Calculated properties

[r²SCAN] GaAl3P4 in P-43m, interstitial Ru, an ordered alloy: nearest-neighbor Ru-Al distance (charge state +2) = 2.53 Å, nearest-neighbor Ru-Al distance (charge state +1) = 2.50 Å, nearest-neighbor Ru-Al distance (charge state 0) = 2.48 Å